Q: What does PBEsol ΔSCF on r²SCAN geometries give for a complex of the Li interstitial and an As-on-N substitution in wurtzite gallium(III) nitride [No. 186] (charge +1, atom: Ga with 3 N at 1.89 to 1.99 Å, 1 As at 2.28 Å and 1 Li at 2.36 Å, 2.3 Å from the defect) (remark: such values missed their lab check, which had only other elements)?
A: The core-level Ga 2p binding-energy shift (relative to the perfect crystal) is 0.50 eV.

Task: estimate the LAK on r²SCAN geometries result for an O atom (bonded to 2 Ga and 1 Zn; 3.23 Å from the defect) at an O vacancy (charge 0; the missing O was bonded to 2 Ga and 1 Zn; nearest metals Zn at 1.5 Å, Ga at 1.6 Å, Ga at 2.5 Å, Zn at 3.0 Å and Ga at 3.3 Å) in gallium zinc oxide (amorphous, 1 Ga per 1 Zn) (remark: such values missed their lab check; a learned potential made the glass).
Answer: quadrupole coupling C_Q of ¹⁷O 5.53 MHz

Q: What does HSE06 on r²SCAN geometries give for an O atom (bonded to 3 In at 2.06 to 2.11 Å) in amorphous indium gallium zinc oxide with an atomic ratio of In:Ga:Zn = 10:1:1 (defect-free, quenched sample 7) (remark: such values missed their lab check; a learned potential made the glass)?
A: The quadrupole coupling C_Q of ¹⁷O is 3.59 MHz.

Q: What does optB88-vdW//rev-vdW-DF2 give for SiH3N(CH3)2 adsorbed on Si-terminated CoSi2(111) precovered with 5.4 Co per nm² (1.12 nm² cell) (remark: the same calculation in rev-vdW-DF2 missed its lab check on clean surfaces; an adsorbed state may be short-lived; it may split as it lands; it binds differently on the clean surface)?
A: The change in adsorption energy from the clean surface (positive if weaker) is -1.81 eV.

Q: What does r²SCAN ΔSCF give for an O atom (neighbours Ga at 1.98 Å (which has 4 O), Ga at 2.16 Å (6 O), In at 2.19 Å (6 O), In at 2.24 Å (5 O); 2.29 Å from the defect) at an O vacancy holding one H (charge +1; as H on metal; the missing O was bonded to 1 In and 2 Ga; nearest metals Ga at 1.8 Å, Ga at 2.0 Å, In at 2.6 Å, In at 3.3 Å and In at 3.3 Å) in amorphous In-Ga oxide (In:Ga = 2:1) (remark: not checked against measurements; a learned potential made the glass; without the cell's charged background, about 0.2 eV higher per unit of positive charge)?
A: The core-level O 1s binding-energy shift (relative to its element's mean in the defect-free film) is 0.45 eV.

Task: estimate the r²SCAN+rVV10 result for a Mg-on-Sb substitution in stibnite antimony(III) sulfide (on the 4c site with 6 S neighbours at a mean 2.84 Å).
Answer: distance from the Mg atom to its nearest neighbour, S (charge +1) 2.47 Å and displacement of the Mg atom from the lattice site (charge +1) 0.80 Å

Q: What does binary-encounter-Bethe (BEB) theory on G0W0 levels//ωB97X-D3(BJ) give for gaseous WF6(SMe2) (name: (dimethyl sulfide)hexafluorotungsten) (remark: not checked against measurements)?
A: The total electron-impact ionization cross section at 100 eV is 20.3 Å², the total electron-impact ionization cross section at 200 eV is 17.7 Å², the total electron-impact ionization cross section at 500 eV is 11.3 Å² and the total electron-impact ionization cross section at 1000 eV is 7.06 Å².

Q: What does r²SCAN on HSE06 geometries give for a Cr-on-Ga substitution in cubic gallium(III) arsenide (charge 0, spin 3/2, about C3v symmetry, nucleus: As with 3 Ga at 2.44 to 2.47 Å and 1 Cr at 2.46 Å, 2.46 Å from the atom with the most spin, mean of 3 alike)?
A: The quadrupole coupling eQVzz/h of ⁷⁵As is -47.7 MHz and the net spin on the atom (in its Voronoi cell) is -0.117 electrons.